DFT results

Crystal & Symmetry & Case & expt. & Functional & Work function Φ [eV] \\
\hline
Ge4NbTi & F222 & (110) surface, thickness t = 8.6 Å & - & GGA-PBEsol & 4.1 \\
Ni2MnIn & Fm-3m & (110) surface, 4.2 Å film & - & GGA-PBEsol & 4.5 \\
C49 titanium disilicide & Cmcm & (001) surface, thickness t = 7.1 Å & TiSi2 (Fddd): work function = 4.1 eV & rSCAN & 4.6 \\
hexagonal lutetium disilicide & - & (11-20) surface, thickness t = 8.2 Å & - & GGA-PBE & 4.0 \\